## Cu2ZnZr3 (P4/mmm)
DFT (r2SCAN) results
stiffness coefficient c11: 145 GPa
stiffness coefficient c12: 104 GPa
stiffness coefficient c13: 101 GPa
stiffness coefficient c33: 147 GPa
stiffness coefficient c44: 50.2 GPa
stiffness coefficient c66: 51.6 GPa

## MnSn2O2Br2 (C2/m)
r2SCAN+U+rVV10 results
O 2p PDOS per atom integrated over occupied states: 5.0
O 2p-band center vs. VBM (occupied states): -3.92 eV
Br 4p PDOS per atom integrated over occupied states: 5.5
Br 4p-band center vs. VBM (occupied states): -2.82 eV

## La4Ni3Ge8 (Pmm2)
DFT (r2SCAN) results
mean Bader atomic volume of lanthanum: 21.9 Å^3
mean Bader atomic volume of nickel: 14.5 Å^3
mean Bader atomic volume of germanium: 22.1 Å^3

## Pd2AgBi (P4/mmm)
DFT (r2SCAN) results
shortest Pd–Ag bond length: 2.86 Å
shortest Pd–Bi bond length: 2.92 Å

## La2Pt4ScZn3 (P-4m2)
DFT (r2SCAN) results
wavelength of the dip in R(λ): 410 nm
reflectance at the local minimum of the reflection spectrum: 40 %

## CMgSnY2 (P4/mmm)
DFT (r2SCAN) results
mean Bader atomic volume of yttrium: 16.2 Å^3
mean Bader atomic volume of magnesium: 6.8 Å^3
mean Bader atomic volume of tin: 45.5 Å^3
mean Bader atomic volume of carbon: 22.5 Å^3

## Al2Au5Zn5 (R-3m)
DFT (r2SCAN) results
ε2 at 3 eV excluding the intraband (Drude) term: 8.7
ε2 at 5 eV excluding the intraband (Drude) term: 3.6

## AsCl6CuTl (C2)
hybrid DFT (HSE06) results
largest sphere-integrated Cu moment magnitude: 0.64 μB

## C16H34N6O4S2 (P-1)
r2SCAN+rVV10 results
hole effective mass along the a axis: 2.0 m_e
effective mass of holes at 10° to the b-axis: 11 m_e

## Al5Ba4CaSn (P-6m2)
DFT (r2SCAN) results
average QTAIM charge of Ba: 1.06 e
average QTAIM charge of Ca: 1.33 e
average QTAIM charge of Al: -0.66 e
average QTAIM charge of Sn: -2.27 e

## Sc3Zn2Sn (Cmmm)
DFT (r2SCAN) results
mean Bader atomic volume of scandium: 12.7 Å^3
mean Bader atomic volume of zinc: 24.4 Å^3
mean Bader atomic volume of tin: 32.2 Å^3

## Ag4K2Se3 (C2/m)
DFT (r2SCAN) results
calculated E_gap: 0.2 eV

## NbO6Pu (R-3)
r2SCAN shifted to the HSE06 gap results
refractive index perpendicular to the c axis at 589 nm: 3.06
refractive index nc at 589 nm: 3.10

## STe2Y3 (C2/m)
r2SCAN+rVV10 results
mean atomic volume: 26 Å^3/atom

## I6PuSn2 (C2/m)
r2SCAN+rVV10 results
magnetic moment per atom: 0.7 μ_B/atom

## InSb2Zn2 (I4/mmm)
r2SCAN+rVV10 results
unscreened intraband plasma energy: 5.46 eV
lowest principal unscreened plasma frequency: 3.98 eV
lowest-energy plasmon: 13.38 eV
solar energy absorption of an opaque layer: 41 %
T_lum (film thickness 10 nm): 22 %
width of the hyperbolic frequency range: 0.04 eV